Computed values

With r²SCAN+rVV10, we obtain for CrI2 in P-31m a net magnetic moment μ of 1.3 Bohr magnetons per atom. Calculations on BeAl2O4 in Fd-3m with hybrid DFT (HSE06) yield a net magnetic moment μ of 0.0 Bohr magnetons per atom. Calculations on Tl2Fe4O7 in Cm with DFT (r2SCAN) yield a net magnetic moment μ of 0.0 Bohr magnetons per atom. Calculations on CsMnO4 in I41/amd with DFT (r2SCAN) yield a net magnetic moment μ of 0.0 Bohr magnetons per atom.